DFT results

HSE06 hybrid DFT predicts that the (010) surface of C10H12CdN4O4 [P-1] (ending in H over C, 2 H and C, from the bulk band edges) has a conduction band minimum below the vacuum level of 1.24 eV.
r²SCAN+rVV10 predicts that a (001) slab of triclinic Tl3SbS4 [P-1, triclinic] (Tl termination above S, from the bulk band edges) has a conduction band minimum below the vacuum level of 3.45 eV.
HSE06 hybrid DFT predicts that a (110) slab of orthorhombic Mg2NiO4 [Imma, orthorhombic] (half a plane of Mg termination above MgNiO4, from the bulk band edges) has a conduction band minimum below the vacuum level of 4.42 eV.
HSE06 hybrid DFT predicts that a (001) slab of triclinic Cs4B9S9 [P-1, triclinic] (Cs termination above S and Cs, from the bulk band edges) has a conduction band minimum below the vacuum level of 0.94 eV.
r2SCAN meta-GGA gives a (11-20) slab of trigonal MgZnS2 [P3m1, trigonal] (MgZnS2 termination above MgZnS2, from the bulk band edges) a conduction band minimum below the vacuum level of 3.39 eV.
r2SCAN meta-GGA predicts that a (010) slab of orthorhombic Ca2TiO4 [Fddd, orthorhombic] (2 O termination above Ca, from the bulk band edges) has a conduction band minimum below the vacuum level of 2.74 eV.
HSE06 hybrid DFT predicts that a (001) slab of monoclinic LaErS3 [P2_1/m, monoclinic] (S termination above Er, from the bulk band edges) (remark: 4f levels left out) has a conduction band minimum below the vacuum level of 4.17 eV.
HSE06 hybrid DFT gives a (201) slab of monoclinic As2Se3 [C2/m, monoclinic] (Se termination above Se and As, from the bulk band edges) a conduction band minimum below the vacuum level of 4.43 eV.
r2SCAN meta-GGA predicts that a (101) slab of monoclinic BaF4 [P2_1/m, monoclinic] (0.5 F (out of 2 F) termination above 1.5 F (out of 2 F) and Ba, from the bulk band edges) has a conduction band minimum below the vacuum level of 6.24 eV.
HSE06 hybrid DFT gives a (011) slab of orthorhombic Ba3B2N4 [P2_12_12_1, orthorhombic] (half a plane of Ba2N2 termination above Ba, from the bulk band edges) a conduction band minimum below the vacuum level of -0.13 eV.
HSE06 hybrid DFT gives a (01-2) slab of triclinic Y4Zr3O12 [P-1, triclinic] (3 O termination above O, from the bulk band edges) a conduction band minimum below the vacuum level of 1.56 eV.
HSE06 hybrid DFT predicts that the (110) surface of MgCrO4 [Cmcm] (ending in O over Cr and 2 O, from the bulk band edges) has a conduction band minimum below the vacuum level of 6.92 eV.